Computed values

When the (Y_Al + Nᵢ) complex in 2H-AlN (charge +1, spin 1, about C1 symmetry, nucleus: N with 1 N at 1.25 Å, 2 Al at 1.88 to 1.95 Å and 1 Y at 2.39 Å, part of the defect, 1.25 Å from the atom with the most spin) is calculated with PBEsol on HSE06 geometries, the isotropic part of the nitrogen-14 hyperfine tensor is 3.78 MHz, the dipolar hyperfine coupling T of ¹⁴N (A∥ = A_iso + 2T) is -8.61 MHz, the ¹⁴N quadrupole coupling constant e²qQ/h is 1.03 MHz and the spin density integrated over the atom's Voronoi cell is 0.643 electrons.